DFT results

Compound, Space group, Case, Method, Remark, Result
HfNiSi2, P4/nmm, "Au substituting for Ni, 1 in 8", HSE06 hybrid DFT, doubtful: it includes the strain energy of another functional's geometry, energy of substitution 1.62 eV
FrAg₃S₂, "P-3m1, trigonal", "neutral Ag self-interstitial, 36-site supercell, all Δμ = 0 relative to the elemental phases", r2SCAN meta-GGA, -, defect formation energy 1.31 eV
Ca2Ag6Zn, P-3m1, "(10-10) surface, 10.1 Å film", DFT (PBEsol), -, calculated bandgap energy 0.00 eV
LaAuSTe, Pbcm, "Br substituting for S, 1 in 8", r2SCAN+D3(BJ), -, energy of substitution 0.69 eV
LaAl₃O₆(0 0 1) surface, "C2/c, monoclinic", 8.2 Å thin film, MS1, -, electron affinity (EA) 2.27 eV
Co₃Ni₄Al₇, "Pm, monoclinic", "neutral interstitial C atom, 28-site supercell, all Δμ = 0 relative to the elemental phases", DFT-LDA, doubtful: it includes the strain energy of another functional's geometry, defect formation energy 2.56 eV
V3SnSe8, P-3m1, -, BEEF-vdW, doubtful: the cell and its end members may not have kept one structure, ΔH_mix relative to SnSe₂ (P-3m1) and VSe₂ (P-3m1) 78.72 meV atom⁻¹
Mg₂Zn₃S₄O, "C2, monoclinic", -, r2SCAN meta-GGA, -, B0 80 GPa
FePt₂Ga, "I4/mmm, tetragonal", "neutral Pt-site vacancy, 32-site supercell", r2SCAN+rVV10, -, DOS near EF (about ±0.4 eV) 0.466 states/eV per atom; DOS spin polarization near EF -50.40 %; total spin magnetic moment of the cell 28.09 μ_B; maximum atom-resolved spin moment 3.362 μ_B
Hf₄O, "R-3, rhombohedral", "neutral interstitial H atom, 30-atom supercell, O-rich conditions", r2SCAN meta-GGA, -, defect formation energy -0.37 eV
Ca₂Pd₂Ge(0 1 0) surface, "C2/c, monoclinic", 11.2 Å thin film, rev-vdW-DF2, -, DOS near EF (about ±0.2 eV) 0.517 states/eV per atom
MgRuIrSn(1 1 0) surface, "F-43m, cubic", 8.9 Å thin film, DFT-LDA, doubtful: it includes the strain energy of another functional's geometry, surface formation energy 2.13 J m-2
ErTlSe₂, "R-3m, rhombohedral", -, r2SCAN meta-GGA, -, cell volume per atom 28.7 Å3/atom
Nb₂PdS₆, "C2/m, monoclinic", -, rVV10, -, calculated bandgap energy 0.00 eV
Bi₃S₄, "R-3m, rhombohedral", "S-site I (3-fold site), sublattice concentration 1/16", HSE06+D3(BJ), -, energy of substitution 0.45 eV
Y₅Ag, "P4/mmm, tetragonal", -, DFT (PBEsol), -, cell volume per atom 28.4 Å3/atom